Calculated properties

Sc<sub>3</sub>AsP<sub>2</sub> [P-3m1] was studied in r2SCAN meta-GGA, where its P 3p-band center vs. E<sub>F</sub> (occupied states) equals -2.66 eV.
Within r2SCAN+rVV10, (NH<sub>3</sub>OH)<sub>2</sub>SiF<sub>6</sub>·2H<sub>2</sub>O [C2/c] is found to have a mean Bader basin volume V<sub>Bader</sub> of N of 10.4 Å³, a mean Bader basin volume V<sub>Bader</sub> of H of 1.9 Å³, a mean Bader basin volume V<sub>Bader</sub> of Si of 2.3 Å³, a mean Bader basin volume V<sub>Bader</sub> of O of 15.7 Å³ and a mean Bader basin volume V<sub>Bader</sub> of F of 13.7 Å³.
BaCu<sub>3</sub>InS<sub>4</sub> [Ama2] was studied in r2SCAN meta-GGA, where its mean Bader basin volume V<sub>Bader</sub> of Ba equals 25.4 Å³, its mean Bader basin volume V<sub>Bader</sub> of Cu equals 14.2 Å³, its mean Bader basin volume V<sub>Bader</sub> of In equals 18.6 Å³ and its mean Bader basin volume V<sub>Bader</sub> of S equals 25.7 Å³.
Pb<sub>2</sub>MgIrO<sub>6</sub> [P2<sub>1</sub>/c] was studied in r2SCAN meta-GGA, where its cell volume per atom equals 12.5 Å^3/atom.